When an interstitially incorporated N$_{2}$ molecule in amorphous-phase Ga$_{2}$O$_{3}$ (void-adjacent site average) is calculated with HSE06 + transition-state theory with r²SCAN prefactors (remark: a learned potential made the glass; not checked against measurements; a lower hop is often missed; one hop doesn't show how mobile it is), the log10 of the lowest-barrier hop's rate per second (charge 0, N2 moves to another place, at 100 °C) is -27.4, the log10 of the lowest-barrier hop's rate per second (charge 0, N2 moves to another place, at 250 °C) is -16.1 and the log10 of the lowest-barrier hop's rate per second (charge 0, N2 moves to another place, at 400 °C) is -9.8. When interstitial H in amorphous In-Mg oxide (In:Mg = 5:1) (mean over sites) is calculated with HSE06 + transition-state theory with r²SCAN prefactors (remark: a learned potential made the glass; not checked against measurements; leaves out hops that are too fast for the theory, which lowers the mean), the log10 of the lowest-barrier hop's rate per second (charge +1, the proton moves to another O, at 400 °C) is 8.9. We ran HSE06 + transition-state theory with r²SCAN prefactors on an O vacancy filled by one H in amorphous Ga-Sn-Zn oxide, Ga:Sn:Zn atomic ratio 1:2:4 (averaged across sites) (remark: a learned potential made the glass; not checked against measurements) and found that its log10 of the lowest-barrier hop's rate per second (charge +1, from H on metal to a hydroxyl, at 100 °C) is -4.5, its log10 of the lowest-barrier hop's rate per second (charge +1, from H on metal to a hydroxyl, at 250 °C) is 0.6 and its log10 of the lowest-barrier hop's rate per second (charge +1, from H on metal to a hydroxyl, at 400 °C) is 3.5.